Computed values

TiW4 in No. 69 by EAM (force field) => bulk modulus K 244 GPa
ordered IrAl0.75Ga0.25 in No. 229 by PET-OMAD-S (machine-learned potential) => bulk modulus K 227 GPa
Hf2GeSiO8 in I-4, N substituting for O (next to 1 Ge), 6.25% N by HSE06@PBE (remark: doubtful) => calculated widest band gap in the vicinity of the Fermi level 2.909 eV
beta-GaS in No. 194, atomically thin sheet, 1 layer by PBE+D3(BJ) (remark: doubtful) => harmonic average of the effective mass of holes over crystal directions 3.529 m0
Ba2Ag2PBi(11-20) surface in No. 187, 4.7 Å film by r2SCAN+D3(BJ) => conduction band minimum below the vacuum level 2.58 eV
L12 NiPt3 in Pm-3m by DFT (PBEsol) => mean density of states in a window of roughly ±0.4 eV centred on EF 1.427 states/eV per atom, spin polarization near EF -30.66 %, largest single-site spin moment (m_max) 0.739 μB
ZnSiCl6 in No. 148 by DFT (r2SCAN) => unit-cell parameter a 5.946 Å, c-axis length 16.06 Å
rock salt InAs(0 0 1) surface in No. 225, 8.6 Å film by PBE+D3(BJ) => mean density of states in a window of roughly ±0.2 eV centred on EF 0.638 states/eV per atom
ordered GaTe0.5Se0.5 in No. 187 by PBE+D3(BJ) => calculated E_LUMO − E_HOMO 0.174 eV
In3NPAs in No. 156, neutral Va(P), 24-atom cell, from the pure elements by DFT (r2SCAN) => formation enthalpy 2.16 eV
InN, Cd(In), 12.5% Cd by DFT (PBEsol) => unit-cell parameter a 3.544 Å, c-axis length 5.739 Å, doped-site bond distance d_avg, averaged over the 4 nearest neighbours 2.220 Å, relative change in volume per atom 0.536 %
Pb2ZrTiO6 in P4mm, In substituting for Pb (site 2 of 2), 1 in 8 by DFT (PBE) (remark: doubtful) => total magnetization of the cell 1 μB, largest single-site spin moment (m_max) 0.158 μB
ordered W0.5Mo0.5S2 in No. 8, atomically thin sheet, 2 layers by DFT (PBE) => effective mass of electrons 0.38 m0
Hf2VC3 in No. 10 by DFT (PBE) => formation enthalpy -0.72 eV atom⁻¹
ordered WSe0.25S1.75, neutral Va(S) (site 1 of 3) in a sheet, 36-atom cell by HSE06@PBE (remark: doubtful) => conduction band minimum below the vacuum level 4.02 eV
RuCoIrNiSi8 in No. 10 by PET-OMat-S (machine-learned potential) => volume 14.3 Å³ per atom